compound, symmetry, system, experiment, theory, remark, result
(312)-oriented Al7 N16 Ti8 Zr1 surface, P-1, -, -, r²SCAN, -, WF 2.60 eV
CaGe(PO4)2, C2/c, -, -, r²SCAN, -, density ρ 3.63 g/cc; signed distance to the hull of all other phases (positive above) -6 meV atom⁻¹; cohesive energy 5.48 eV/atom
Ga2 Se5, C2/m, -, -, rev-vdW-DF2, -, atomic volume 24.9 Å^3/atom
Mg1 Na4 Se6 Si2, C2, -, "density 3.506 g/cm³ (monoclinic, from X-ray cell)", r²SCAN, -, density ρ 3.52 g/cc; signed distance to the hull of all other phases (positive above) -14 meV atom⁻¹; cohesive energy 3.49 eV/atom
(110)-oriented Br2 Cl2 Si1 surface, C2/c, -, -, r²SCAN+rVV10, -, surface energy γ 0.09 J/m^2
ZnSnSb2, I-42d, (001) surface, -, r²SCAN+rVV10, -, surface energy γ 0.74 J/m^2
K2 Re3 S6, C2/c, -, -, r²SCAN+rVV10, -, total magnetic moment per atom 0.00 μB/atom
Cd1 O4 Sc2, Fd-3m, -, -, r²SCAN+rVV10, -, atomic volume 12.9 Å^3/atom
Ti3Cu3O, Fd-3m, "(110) surface, slab: large", -, r²SCAN, -, E_ads(O) from r2SCAN -2.883 eV
Al2 C3 Hf5, R-3m, nitrogen at an interstitial site, -, r²SCAN, -, binding energy of a single interstitial N atom 1.86 eV; lattice volume expansion due to a single nitrogen interstitial 0.9 Å^3; ΔM_tot of the cell on adding one N atom 0.00 Bohr magnetons
Mg1 O1 Y1, Cmce, -, -, r²SCAN, -, formation energy -2.13 eV/atom
Al2 S4 Sr1, Fddd, chlorine replacing sulfur, -, the study of a defect in HSE06 (with r²SCAN's lattice and size correction), -, "donor level below the CBM (HSE06) 1.12 eV; E_A − E_VBM of the defect (HSE06) 3.70 eV; min(E_T − E_V, E_C − E_T) for the deepest defect level in HSE06 1.12 eV"
Pd5AgSi, P4/mmm, -, -, r²SCAN+rVV10, -, total magnetic moment per atom 0.00 μB/atom
Pt1 Zr2, I4/mcm, -, -, r²SCAN, -, compression modulus 148 GPa
(100)-oriented O32 Pr1 V8 Y7 surface, I-4, -, -, r²SCAN, -, surface energy γ 1.36 J/m^2
Cd2 Mn1 O6 Te1, P21/c, -, -, HSE, -, calculated bandgap 1.81 eV
(100)-oriented Nb1 Pt3 Ta2 surface, Pmma, -, -, r²SCAN, -, WF 4.93 eV
(100)-oriented Sc6 Se3 Te1 surface, P21/m, -, -, r²SCAN, -, surface energy γ 0.93 J/m^2
(001)-oriented Hf3 O8 Ti1 surface, I-42m, -, -, r²SCAN, "on the first side of (001), next to Hf and O", r2SCAN E_act for H2_ads dissociation 0.72 eV; dissociative adsorption barrier of gas-phase H2 (r2SCAN) 0.633 eV; r2SCAN energy of H2 fragments coadsorbed on neighboring sites 0.11 eV; r²SCAN transition state energy for dissociative chemisorption of H2 0.63 eV
(10-14)-oriented Mg1 N1 Sc2 surface, R-3m, -, -, r²SCAN, -, WF 3.26 eV
Cr1 W8, I4/mmm, dilute Cu solute, -, r²SCAN, -, ΔH_sol(Cu) 1.12 eV; enthalpy of solution of Cu at saturation 1.12 eV; volume change per Cu solute atom 0.6 Å^3; solution enthalpy difference (at saturation minus from the element) 0.00 eV
Ca1 Nb2 O6, C2/m, -, -, r²SCAN, -, total magnetic moment per atom 0.00 μB/atom
(001)-oriented C1 Nb1 Ti2 surface, C2/m, -, -, RPBE, -, N adsorption energy (RPBE) -2.43 eV
Chevrel-phase SmMo6S8, -, -, -, r²SCAN, -, formation energy -1.08 eV/atom
Ba2 O7 Sb2, P-1, -, -, r²SCAN, -, total magnetic moment per atom 0.00 μB/atom
Ag8 Ca19 N7, Fm-3m, -, -, r²SCAN, -, total magnetic moment per atom 0.00 μB/atom
SrPdGa3, Cmcm, (011) surface, -, GGA-PBEsol, -, surface energy γ 0.98 J/m^2
Bi2Se, P-3m1, -, -, rev-vdW-DF2, -, formation energy -0.16 eV/atom
Ga1 Si16 Zr15, C2, dilute Ga solute, -, LDA, with the Ga on Si, dopant heat of solution ΔH_sol -0.98 eV; enthalpy of solution of the dopant at saturation -0.15 eV; solute misfit volume ΔV 2.4 Å^3; dopant–vacancy binding energy -0.27 eV
Fe8 Mn1 Zr3, R3m, -, -, r²SCAN, -, formation energy -0.17 eV/atom
Ni1 O32 Se8 Te7, P1, -, -, r²SCAN, -, shear elastic modulus 21 GPa; elastic modulus (E) 52 GPa
KAu2Cd3, C2/m, -, -, LDA, -, formation energy -0.17 eV/atom